Computed values

When Sr2MnO3 (C2/c) (-2% biaxial strain in the (001) plane) is calculated with r²SCAN (remark: not the ground state; doubtful), the hole eff. mass (directional harmonic avg.) is 4.374 m₀. When Ca<sub>3</sub>MgW<sub>4</sub>O<sub>16</sub> (C2) is calculated with GGA-PBEsol (remark: doubtful), the hole eff. mass (directional harmonic avg.) is 2.588 m₀. We ran GGA-PBEsol on Pb<sub>2</sub>BeCd<sub>3</sub>Se<sub>6</sub> (P3m1) and found that its hole eff. mass (directional harmonic avg.) is 0.350 m₀. When RbScS2 (P63/mmc) (on the lattice of CsScS2) is calculated with r²SCAN, the hole eff. mass (directional harmonic avg.) is 0.614 m₀. We ran r²SCAN+D3(BJ) on carbon dioxide-III (Cmce) (-2.4% uniaxial deformation along [100]) and found that its hole eff. mass (directional harmonic avg.) is 2.638 m₀, its strain-induced change in total energy is 0.751 meV per atom and its applied uniaxial stress (σ > 0 for tension) is -0.414 GPa. We ran WC on Ba<sub>3</sub>Sc<sub>2</sub>Bi<sub>4</sub> (C2/m) (biaxially strained by +0.75% in the (100) plane) and found that its hole eff. mass (directional harmonic avg.) is 0.503 m₀. When NaBiSTe (R3m) is calculated with optPBE-vdW (remark: doubtful), the hole eff. mass (directional harmonic avg.) is 0.709 m₀. When CsMg<sub>4</sub>SbAs<sub>2</sub> (P4/mmm) (biaxially strained by +2% in the (100) plane) is calculated with DFT-LDA, the hole eff. mass (directional harmonic avg.) is 0.335 m₀, the strain-induced change in total energy is 4.285 meV per atom and the mean biaxial stress (tension positive) is 1.236 GPa. When C<sub>7</sub>H<sub>5</sub>IO<sub>2</sub> (P2<sub>1</sub>) (pressurized to 4.5 GPa) is calculated with vdW-DF, the hole eff. mass (directional harmonic avg.) is 1.192 m₀. We ran rev-vdW-DF2 on Zn4S2SeTe (P3m1) (-2% uniaxial strain along [0001]) (remark: doubtful: the gap is so narrow that the bands may be inverted) and found that its hole eff. mass (directional harmonic avg.) is 0.265 m₀. We ran r²SCAN on Cu<sub>4</sub>CdSi<sub>2</sub>S<sub>7</sub> (C2) and found that its hole eff. mass (directional harmonic avg.) is 0.595 m₀. We ran GGA-PBEsol on wurtzite CdS (P63mc) (+1% uniaxial strain along [1-100]) and found that its hole eff. mass (directional harmonic avg.) is 0.329 m₀, its strain-induced change in total energy is 0.309 meV per atom and its applied uniaxial stress (σ > 0 for tension) is 0.503 GPa. Experimentally, unstrained CdS (P63mc) has a hole mass of 0.8 m_e (300 K). When SrPb<sub>4</sub>Te<sub>2</sub>Se<sub>3</sub> (Cm) is calculated with r²SCAN (remark: doubtful), the hole eff. mass (directional harmonic avg.) is 0.412 m₀. When niobium oxytribromide (Aem2) (with the lattice vectors of VOBr<sub>3</sub>) is calculated with rev-vdW-DF2, the hole eff. mass (directional harmonic avg.) is 2.050 m₀. We ran GGA-PBEsol on ScBiO<sub>4</sub> (Cmmm) (pressurized to 6 GPa) and found that its hole eff. mass (directional harmonic avg.) is 1.542 m₀. When Cd<sub>5</sub>MgS<sub>5</sub>Se (Cm) is calculated with r²SCAN, the hole eff. mass (directional harmonic avg.) is 0.493 m₀. When C<sub>4</sub>H<sub>9</sub>N<sub>7</sub> (P2<sub>1</sub>/m) (pressurized to 8 GPa) is calculated with r²SCAN+rVV10 (remark: doubtful), the hole eff. mass (directional harmonic avg.) is 4.355 m₀. When CH<sub>7</sub>P<sub>7</sub>S<sub>4</sub> (Pc) is calculated with EV93, the hole eff. mass (directional harmonic avg.) is 2.937 m₀. When MgLi<sub>2</sub>SnS<sub>4</sub> (I-42m) is calculated with HSE (remark: doubtful), the hole eff. mass (directional harmonic avg.) is 0.766 m₀. We ran DFT-LDA on C4H6N6S3 (C2/c) and found that its hole eff. mass (directional harmonic avg.) is 1.900 m₀. When silicon tetrabromide (I-43m) (pressurized to 0.5 GPa) is calculated with rev-vdW-DF2, the hole eff. mass (directional harmonic avg.) is 1.357 m₀. When MgPb3S4 (C2/m) (+1% biaxial strain in the (001) plane) is calculated with r²SCAN, the hole eff. mass (directional harmonic avg.) is 0.254 m₀, the strain-induced change in total energy is 1.475 meV per atom and the mean biaxial stress (tension positive) is 1.001 GPa. We ran r²SCAN+D3(BJ) on C<sub>5</sub>H<sub>4</sub>N<sub>2</sub>O<sub>3</sub>S<sub>2</sub> (P-1) (biaxially strained by -3.6% in the (001) plane) (remark: doubtful) and found that its hole eff. mass (directional harmonic avg.) is 1.740 m₀. When sodium disulfide (Cmce) (+1.5% shear deformation between [100] and [010]) is calculated with r²SCAN (remark: doubtful: it relaxed to a cell whose proportions differ from the given one's by over 8%), the hole eff. mass (directional harmonic avg.) is 1.756 m₀, the strain-induced change in total energy is 0.427 meV per atom and the shearing stress (τ) is 0.291 GPa. We ran r²SCAN on orthorhombic magnesium silicon nitride (Pna2<sub>1</sub>) (pressurized to 6 GPa) and found that its hole eff. mass (directional harmonic avg.) is 1.403 m₀ and its median energy of optical transitions is 10.12 eV. When TiSn<sub>3</sub>S<sub>7</sub>Se (R3m) (-2% uniaxial deformation along [0001]) is calculated with LAK (remark: doubtful), the hole eff. mass (directional harmonic avg.) is 1.006 m₀. When K4InBrCl4 (Cm) (-2.4% biaxial strain in the (001) plane) is calculated with GGA-PBEsol, the hole eff. mass (directional harmonic avg.) is 0.764 m₀, the strain-induced change in total energy is 4.911 meV per atom and the mean biaxial stress (tension positive) is -0.925 GPa. When gallium diiodide (Cm) is calculated with mTASK, the hole eff. mass (directional harmonic avg.) is 1.117 m₀. We ran DFT-LDA on rocksaline MgWN<sub>2</sub> (biaxially strained by +2% in the (0001) plane) and found that its hole eff. mass (directional harmonic avg.) is 0.348 m₀. When C<sub>8</sub>H<sub>6</sub>N<sub>2</sub>O<sub>2</sub>Se<sub>4</sub> (P-1) is calculated with r²SCAN+D3(BJ), the hole eff. mass (directional harmonic avg.) is 0.510 m₀. When Nb<sub>3</sub>VO<sub>10</sub> (Pm) is calculated with rev-vdW-DF2 (remark: doubtful), the hole eff. mass (directional harmonic avg.) is 5.469 m₀. We ran BEEF-vdW on Li<sub>4</sub>Nb<sub>4</sub>SO<sub>7</sub> (Cm) and found that its hole eff. mass (directional harmonic avg.) is 0.758 m₀.